Calculated properties

- amorphous Al2O3 with 7.2 OH per nm², C atom (bonded to 3 H and Al; one of 2 alike) of intact adsorbed AlMe2(OiPr), coverage 0.90 per nm²: r²SCAN+rVV10 (remark: one small patch, and a learned potential made the glass; the surface is metastable, as it has a lower form; a bond of the surface opens) d_min(C–H) 1.09 Å, longest C–H bond length 1.10 Å, length of the C–Al bond 1.96 Å, perpendicular height above the outermost heavy atom of the adsorbate-free substrate 0.9 Å
- clean (0001) surface of ruthenium, C atom (bonded to 3 H and C; one of 3 alike) of intact adsorbed (2,4-dimethylpentadienyl)(ethylcyclopentadienyl)ruthenium, coverage 0.99 per nm²: r²SCAN+rVV10 (remark: partly dissociated, with a bond stretched by over 18%) d_min(C–H) 1.09 Å, longest C–H bond length 1.10 Å, C–C bond length 1.51 Å, perpendicular height above the outermost heavy atom of the adsorbate-free substrate 3.6 Å
- dried a-SiO2 with strained, exposed Si atoms and 1.4 free OH groups per nm², C atom (bonded to 3 H and Al; one of 2 alike) of intact adsorbed AlMe2Cl, coverage 0.69 per nm²: r²SCAN+rVV10 (remark: one small patch, and a learned potential made the glass; the surface is metastable, as it has a lower form; at best metastable, as a reacted form is lower) d_min(C–H) 1.09 Å, longest C–H bond length 1.10 Å, length of the C–Al bond 1.94 Å, perpendicular height above the outermost heavy atom of the adsorbate-free substrate 2.2 Å
- hydroxylated monoclinic HfO2(-111), with 2.3 terminal OH and 2.3 bridging OH per nm², C atom (bonded to 3 H and Al; C-Al 1.98 Å) of intact adsorbed AlMe2Cl, coverage 0.76 per nm²: r²SCAN+rVV10 d_min(C–H) 1.09 Å, longest C–H bond length 1.10 Å, perpendicular height above the outermost heavy atom of the adsorbate-free substrate 1.1 Å